* scandium gallium aluminum nitride Sc₂GaAlN₄ (P4/mmm, #123), (001)-plane biaxial strain: -1.2%: DFT-r2SCAN energy relative to the unstrained structure 4.392 meV/atom, average of the two in-plane principal stresses (tension taken as positive) -5.631 GPa
* titanium molybdenum rhenium sulfide TiMoReS₆ (Cm, #8): DFT (LDA) (remark: doubtful: it includes the strain energy of another functional's geometry) enthalpy of formation -1.07 eV atom⁻¹